DFT results

r²SCAN+rVV10 with HSE06 band edges gives ZnSe (110) contacted by YNi2 (110) (remark: this method failed a lab check: a barrier's change between two metals on one substrate) a ΦBn of 0.76 eV and a ΦBp of 1.58 eV. r²SCAN+rVV10 gives a film of RbHoS2 (0001) on BaTe2 (112) a work of interfacial separation of 0.26 J m⁻², a minimum interfacial distance of 3.57 Å and a dipole potential step across the interface of -1.56 eV. r²SCAN+rVV10 predicts that a film of Ru2Si (100) on rhombohedral Al2O3 (0001) has a minimum interfacial distance of 1.84 Å and a dipole potential step across the interface of 1.06 eV. r²SCAN+rVV10 with HSE06 band edges predicts that the CuInTe2 (110)/AgAlTe2 (110) heterojunction (remark: not checked against measurements) has a VBO (film relative to the substrate) of 0.44 eV and a CBO (film relative to the substrate) of -0.69 eV.